otherwise hydrogen-terminated Si(110) surface, band of the bend of SiH bonded to three Si (4 modes per cell) at the reacting site before the step PH3(g) → PH2* + H* (at two bonded surface atoms (bare Si and bare Si)), 1.3 nm² cell by r²SCAN+rVV10 → harmonic vibrational frequency of the band's lowest mode 617 1/cm, harmonic wavenumber of the highest mode in the band 636 1/cm